Computed values

Within r2SCAN, an O vacancy plus N close to the interface between orthorhombic-phase HfO2(100) and amorphous SiO2 (offset 0.3 Å from interface no. 1 toward the interior of the orthorhombic HfO2) (remark: one site in one model; the defect moves or rebonds away from this site; includes a wider rearrangement of the stack; not checked against measurements) is found to have a binding energy (positive if bound) relative to a free N atom (Fermi level at the VBM of orthorhombic HfO2) of 6.01 eV.